DFT results

## gaseous V(NHMe)4⁻, triplet, anion of: tetrakis(methylamido)vanadium
r2SCAN-D4//ωB97X-D3(BJ) results
remark: the singlet is spin-contaminated, so the true gap is probably about twice this
triplet-to-singlet electronic energy change: 0.39 eV